Simulation summary

Within r²SCAN, the ScNiGe (100) surface (Pnma, no. 62) (no spin) is found to have a work function of 2.74 eV.
Within HSE06, silver indium molybdate (AgInMo2O8) (C2/c, no. 15) is found to have a theoretical least direct gap of 4.39 eV, a theoretical band gap with spin-orbit coupling of 4.34 eV and a density of 4.49 g/cm³. Experiment gives AgInMo2O8 (phase not stated) an optical gap of 2.25 eV (powder, nanostructure, hydrothermal nanosheets, UV-vis diffuse reflectance).
Within the study of a defect (r²SCAN, against HSE06's band edges, with one trapped carrier's self-interaction removed), K vacancy in KGe2N3 (Cmc21) is found to have a defect's formation energy in mid-gap, under the growth that favours it of 1.49 eV.
Pt7Ge (I-42m, no. 121) was studied in r²SCAN, where its formation energy equals -0.12 eV per atom.
Within r²SCAN, Ti4TcMn (Pmmn) is found to have a net magnetic moment of 0.00 μB per atom.
Within r²SCAN+rVV10, the SrPd3In2 (21-31) surface (P6/mmm, no. 191) is found to have a surface energy of 1.31 J/m².
the Hf2TaSi2 (201) surface (P4/mbm, no. 127) was studied in RPBE, where its adsorption energy of whole CO in RPBE equals -2.10 eV.
Within r²SCAN, harmonic, YNiSi2 (Cmcm, no. 63) is found to have a lowest optical phonon at Γ (negative if imaginary) by r2SCAN of 124 cm⁻¹, a highest phonon at Γ without the LO shift by r2SCAN of 423 cm⁻¹, a lowest phonon among the waves that double the cell (negative if imaginary) by r2SCAN of 70 cm⁻¹, a most imaginary phonon (negative, or 0 if there is none) by r2SCAN of 0 cm⁻¹, a top of the phonon spectrum by r2SCAN of 423 cm⁻¹ and a mean phonon frequency by r2SCAN of 237 cm⁻¹.
Within r²SCAN, L10 PtCd is found to have a formation energy of -0.41 eV per atom.
Within r²SCAN, BaB2S3O13 (Pnma, no. 62) is found to have a shear modulus of 25 GPa and a Young's modulus of 60 GPa.
the W11Al4 (10-1) surface (P-1, no. 2) was studied in r²SCAN, where its work function equals 4.04 eV.
Within r²SCAN, tetragonal thallium indium telluride (I4/mcm, no. 140) is found to have a formation energy of -0.49 eV per atom.